formula, symmetry, system, functional, remark, log₁₀ c_v for 50% B trapping at 100 °C (c_v in vacancies per host atom), log₁₀ c_v for 50% B trapping at 400 °C (c_v in vacancies per host atom), log₁₀ c_v for 50% B trapping at 800 °C (c_v in vacancies per host atom)
iridium oxide, "P42/mnm, No. 136", one B atom captured by the Ir monovacancy, r2SCAN+rVV10 on rescaled r2SCAN geometries, not checked against measurements, -67.1, -37.5, -23.8
Ti2N, P42/mnm, B trapped at a vacancy of N, RPBE on rescaled r2SCAN geometries, not checked against measurements, -25.0, -13.6, -8.3